- Mg2MoInO6 [R3], -1% biaxial strain in the (0001) plane: LDA magnetic moment per atom 0.10 μ_B/atom
- Zn3MnO4 [Pmmm]: r2SCAN isotropic aggregate VS 3.234 km s⁻¹, θD from elastic constants 501.5 K
- cubic RuNiCoGa [#216]: HISS theoretical energy gap 0.00 eV
- tetragonal TaTiAlMo5 [#107]: optPBE-vdW average volume per atom 16.1 Å^3/atom